DFT results

Q: What does DFT-r2SCAN give for a Pt_Al center in alpha-Al2O3 (R-3c) (net spin 1 μB at charge 0 and 2 μB at charge -1) (remark: such barriers missed their lab check, and real ones can be far lower)?
A: The classical electron capture barrier at charge 0 from the configuration coordinate diagram is 0.34 eV, the non-radiative electron-capture barrier by Marcus theory, starting from charge state 0 is 0.38 eV and the Marcus-theory energy barrier to hole capture, initial charge -1 is 0.94 eV.

Task: estimate the ωB97M-V/SMD//B3LYP-D4 with no outer waters result for [Ge(H2PO4)(H2O)3]⁺(aq) (seesaw, singlet, ligand bound by 1 phosphoryl O, protonated at phosphoryl O ×2; ligand, in any protonation state: phosphate).
Answer: Ge–ligand phosphoryl O Wiberg bond index 0.65, minimum germanium–water Wiberg bond index 0.14 and highest Wiberg bond index (WBI) between Ge and a coordinated water molecule 0.48